Simulation summary

- decomposition of AlH3(N(CH3)3)* to AlH3* + N(CH3)3* on Mo(110) with a preadsorbed Br layer of 5.3 nm⁻², in-plane cell area 1.12 nm²: optB88-vdW//rev-vdW-DF2 (remark: the same calculation in rev-vdW-DF2 missed its lab check on clean surfaces' barriers; the layer rearranges into a higher form than its reference, and a lower one may exist; it may split as it lands; only an estimate, as no saddle converged) forward activation barrier from the adsorbed reactant 1.78 eV
- the reaction CH3CH(CH3)OH* → CH3CH(CH2)OH* + H* on Ru(0001) precovered with 2.5 acac per nm², 1.59 nm² cell, acac: acetylacetonate: RPBE//rev-vdW-DF2 (remark: the reactant is unbound in this method, so this means little) forward activation barrier from the adsorbed reactant 1.03 eV
- CO release from adsorbed Ir(acac)(CO)2, leaving Ir(acac)(CO)* and CO*, over Ir(211) at a precoverage of 6.6 CH3 per nm², 1.82 nm² cell, acac: acetylacetonate: RPBE//rev-vdW-DF2 (remark: the reactant is unbound in this method, so this means little) forward activation barrier from the adsorbed reactant 0.10 eV
- the reaction AlF2I* → AlF2* + I* on Al-terminated NiAl(100): RPBE//rev-vdW-DF2 forward activation barrier from the adsorbed reactant 0.18 eV, Ea,app (from the gas-phase reactant) -1.94 eV
- CH3C(CH2)CH3* → CH3C(CH2)CH2* + H* on Al/Cu-terminated θ-CuAl2(101): RPBE//rev-vdW-DF2 (remark: the reactant is unbound in this method, so this means little) forward activation barrier from the adsorbed reactant 0.78 eV
- the reaction Hf(MeCp)2(NH2)* → Hf(MeCp)2(NH)* + H* on Hf/N-terminated HfN(100): optB88-vdW//rev-vdW-DF2 (remark: the same calculation in rev-vdW-DF2 missed its lab check) forward activation barrier from the adsorbed reactant 1.35 eV
- reaction Si2H6* → 2 SiH3* on Ni/Si-terminated NiSi(010) (axes b < a < c): RPBE//rev-vdW-DF2 (remark: an adsorbate has partly split) forward activation barrier from the adsorbed reactant 0.34 eV
- splitting of surface-bound Al(CH3)2Cl into surface-bound Al(CH3)2 and Cl on the Al/Ir-terminated (110) face of IrAl already carrying 2.9 CH2CHCH2 adsorbates per square nanometer, in-plane cell area 1.02 nm²: RPBE//rev-vdW-DF2 (remark: the layer rearranges into a higher form than its reference, and a lower one may exist) forward activation barrier from the adsorbed reactant 1.35 eV, Ea,app (from the gas-phase reactant) 1.22 eV
- reaction MoH2Cp2* → MoHCp2* + H* on Si-terminated tetragonal MoSi2(112) precovered with 7.3 H per nm², in-plane cell area 1.65 nm²: RPBE//rev-vdW-DF2 (remark: the surface itself rearranges) forward activation barrier from the adsorbed reactant 0.71 eV
- the reaction Al(CH3)3* → Al(CH3)2* + CH3* on Al-terminated Al3Ti(110) precovered with 3.6 CH3CH(CH3)O per nm², 1.4 nm² cell: rev-vdW-DF2 (remark: this method missed its lab check on clean surfaces' barriers; an adsorbed state may be short-lived; the saddle has no imaginary mode on a rigid slab; the layer rearranges into a higher form than its reference, and a lower one may exist) forward activation barrier from the adsorbed reactant 0.63 eV
- SiCl3F* dissociation to SiCl3* + F* over Si-terminated HfSi(210) (lattice constants b < c < a): rev-vdW-DF2 (remark: this method missed its lab check; the path may rise further; only an estimate, as no saddle converged; further bonds break past the saddle) forward activation barrier from the adsorbed reactant 0.12 eV, Ea,app (from the gas-phase reactant) -0.49 eV
- CH3CH2C* → CH3CHC* + H* on Al/Cu-terminated η2-CuAl(001) (axes b < c < a): r2SCAN+rVV10//rev-vdW-DF2 (remark: the same calculation in rev-vdW-DF2 missed its lab check) forward activation barrier from the adsorbed reactant 1.14 eV
- reaction Ni(CH2CHCH2)(Cp)* → Ni(CH2CHCH)(Cp)* + H* on Si-terminated NiSi2(111) precovered with 15.6 Ni per nm², in-plane cell area 1.15 nm²: RPBE//rev-vdW-DF2 forward activation barrier from the adsorbed reactant 1.15 eV, Ea,app (from the gas-phase reactant) 0.81 eV
- the reaction Ti(CH3)Cl3* → TiCl3* + CH3* on Al-terminated γ-TiAl(110) precovered with 3.7 CH3CH(CH2)CH3 per nm², 1.37 nm² cell: optB88-vdW//rev-vdW-DF2 (remark: the same calculation in rev-vdW-DF2 missed its lab check on clean surfaces' barriers; the layer rearranges into a higher form than its reference, and a lower one may exist; the saddle has no imaginary mode on a rigid slab; may include a further rebuilding of the surface) forward activation barrier from the adsorbed reactant 0.64 eV
- formation of cyclo[C(CHCO)CHCHCHCH]* and H* from cyclo[C(CHCHO)CHCHCHCH]* on the Rh(100) facet: r2SCAN+rVV10//rev-vdW-DF2 (remark: the same calculation in rev-vdW-DF2 missed its lab check) forward activation barrier from the adsorbed reactant 0.54 eV, Ea,app (from the gas-phase reactant) -5.06 eV
- SiH2I2(ads) → SiHI2(ads) + H(ads) on Si-terminated Mo3Si(110), CO-precovered at 3.0 nm⁻², in-plane cell area 1.35 nm²: optB88-vdW//rev-vdW-DF2 (remark: the same calculation in rev-vdW-DF2 missed its lab check on clean surfaces' barriers; it may split as it lands) forward activation barrier from the adsorbed reactant 0.12 eV
- dissociation of Rh(CH2CHCH2)(CO)2* into Rh(CO)2* and CH2CHCH2* on the Al/Rh-terminated RhAl(110) surface precovered with 15.8 Rh atoms per nm², in-plane cell area 1.01 nm²: optB88-vdW//rev-vdW-DF2 (remark: the same calculation in rev-vdW-DF2 missed its lab check on clean surfaces' barriers; it may split as it lands; the saddle is mainly another motion than the bond's breaking) forward activation barrier from the adsorbed reactant 1.33 eV
- Co(CO)2(NO)(a) → Co(CO)2(a) + NO(a) on the cobalt (0001) surface: optB88-vdW//rev-vdW-DF2 (remark: the same calculation in rev-vdW-DF2 missed its lab check; a ligand is bound by another atom than usual) forward activation barrier from the adsorbed reactant 0.08 eV
- the reaction CH* → C* + H* on Si-terminated tetragonal WSi2(112) precovered with 4.8 Cl per nm², 1.24 nm² cell: r2SCAN+rVV10//rev-vdW-DF2 (remark: the same calculation in rev-vdW-DF2 missed its lab check on clean surfaces' barriers; the surface itself rearranges) forward activation barrier from the adsorbed reactant 1.94 eV, reverse activation barrier from the separately adsorbed products 0.68 eV, coverage-induced shift of the transition-state energy from its clean-surface value, both relative to the gas phase 0.01 eV
- surface reaction CH3CH2CH2CH_ads → CH3CH2CH2C_ads + H_ads on CoSi2(110), Co/Si termination: optB88-vdW//rev-vdW-DF2 (remark: the same calculation in rev-vdW-DF2 missed its lab check) forward activation barrier from the adsorbed reactant 1.43 eV